Simulation summary

compound, symmetry, system, method, result, experimental value
AuGaTe2, R3m, -, PBE, elastic stiffness constant C33 66.76 GPa; elastic stiffness constant C44 12.15 GPa; Poisson's ratio νH in the Hill approximation 0.377; aggregate compressional wave velocity VP 2.981 km s⁻¹; transverse wave speed cT in a polycrystalline solid 1.325 km s⁻¹; elastic-constant Debye temperature TD 139.9 K, -
cubic LiPdIn2, Fm-3m, -, PBE, density ρ 7.800 g cm⁻³; avg. NN distance rNN 2.873 angstrom; cell length a 6.635 angstrom; average Pd-site bond length (8 nearest neighbors) 2.873 angstrom, -
Sn7Ge, P-43m, "+1.5% biaxial strain in the (110) plane, other dimensions held", PBE, N(E) within ~0.2 eV of EF 0.109 states/eV per atom; ΔE vs. the undeformed cell 4.344 meV atom⁻¹; mean in-plane stress (negative in compression) 1.275 GPa, -
wurtzite zinc(II) selenide, P63mc, -, PBE+D3(BJ), theoretical E_gap 1.3 eV, "band gap = 2.8 eV (wurtzite, 0 K, direct)"